rhombohedral LaAlO3 [R-3c], W substituting for Al, 1 in 8
functional: LDA
remark: doubtful: it includes the strain energy of another functional's geometry
substitution energy: 6.49 eV

Cu$_6$Zn$_6$In [C2/m, #12], neutral zinc vacancy (V$_{Zn}$) (site 3 of 3), 26-atom cell, from the pure elements
functional: r2SCAN+SOC
remark: doubtful: it includes the strain energy of another functional's geometry
formation energy: 0.97 eV

Zn5Se3Te2 [R3m], neutral Se-on-Te antisite (site 1 of 2), 40-atom cell
functional: LDA
calculated widest gap near the Fermi level: 0.329 eV
calculated gap between filled and empty levels: 0.329 eV

VNb$_2$TaO$_8$ [P2/m, #10]
functional: HSE06
remark: doubtful: the cell isn't fully relaxed
density of states within about 0.4 eV of the Fermi level: 0.146 states/eV per atom
spin polarisation near the Fermi level: 91.11 %
largest spin moment on one atom: 2.005 μB

RbMoTeO6 [P312], (11-20) surface, 10.7 Å film
functional: PBEsol
ionization potential: 7.32 eV

Sc$_5$IrIn$_4$(110) slab [P4/mmm, #123], 8.9 Å film
functional: HSE06
remark: doubtful: it includes the strain energy of another functional's geometry
surface energy: 1.17 J/m2

Mg$_5$ZnO$_6$ [P$\bar{4}$m2, #115]
functional: r2SCANh
calculated widest gap near the Fermi level: 3.658 eV
calculated gap between filled and empty levels: 3.658 eV

Sn$_3$Pt$_2$S$_{10}$ [C2/m, #12], 2D slab, 1 layer
functional: rVV10
formation energy: -0.41 eV/atom

Ga$_3$Al$_2$P$_4$Sb [Imm2, #44]
functional: PBEsol
electron effective mass: 0.19 m_e

KAuS3 [C2/c], (001) surface, 6.9 Å film
functional: HSE06
ionization potential: 5.51 eV

ScPdAg [Cmcm, #63]
functional: r2SCAN
lattice constant a: 3.502 Å
lattice constant b: 13.87 Å
lattice constant c: 4.326 Å

NbTi$_3$O$_8$ [C2/m, #12], hafnium atom occupying a titanium lattice site (Hf$_{Ti}$) (site 1 of 2), 1 in 12
functional: HSE06
remark: doubtful: the cells may differ in a second way, such as a distortion that only some of them made, so their differences needn't come from the stated change
substitution energy: -1.35 eV